Q: What does HSE06, as a correction to r²SCAN+rVV10 give for F7GaPb(100) surface [P2_1]?
A: The HSE06 depth of the valence band maximum below the vacuum level is 12.78 eV and the HSE06 electron affinity is 9.25 eV.